Calculated properties

When Pt3TeSSe4 in P3m1 ((0001) biaxial strain, ε = -1%) is calculated with LDA, the computed band-gap energy is 0.00 eV.